| Crystal | Symmetry | System | Functional | Remark | Result |
|---|---|---|---|---|---|
| Ba4CoNi3Ga8 | Cm | - | DFT-r2SCAN | - | volume 21.9 Å³ per atom |
| CoLa3 | Pnma, orthorhombic | (100) slab, 3.5 Å slab | DFT-PBEsol | - | work function 2.76 eV |
| AuGaS2 | Cc | (010) surface, 8.4 Å film | rev-vdW-DF2 | - | computed smallest direct gap 1.717 eV |
| MgRh2Zn2 | - | (100) film, about 14 Å thick (on the ordered crystal's own axes), with Al for the outermost Zn | HSE12s | - | work function 4.16 eV |
| In4Ag | I4/m, tetragonal | (110) slab, 14.6 Å slab | DFT-PBEsol | doubtful: the cells may differ in a second way, such as a distortion that only some of them made, so their differences needn't come from the stated change | work function 4.05 eV |
| AlIn2As3 | C2, monoclinic | (100) slab, 18.9 Å slab | DFT-HSE06 | - | mean distance to the nearest neighbour 2.517 Å; distance between the film's outermost nuclei 17.44 Å; shortest distance between two atoms 2.427 Å |
| MnCu4TeSe3 | Cm, monoclinic | - | DFT-PBEsol | - | formation energy -0.16 eV per atom |
| SnCdCu2S2Se2 | Fmm2, orthorhombic | Pb substitutional on Sn, site fraction 1/4 | MACE-MPA-0 (machine-learned potential) | - | substitution energy 0.71 eV |